Computed values

| Compound | Space group | System | Theory | Result |
|---|---|---|---|---|
| Hf5NbN6 | C2/m | - | GGA-PBEsol | average DOS within approximately ±0.4 eV of the Fermi level 0.294 states/eV per atom |
| aluminum orthotantalate | C2/m | -3% biaxial strain in the (001) plane | HSE06@PBE | calculated band-gap energy 6.05 eV |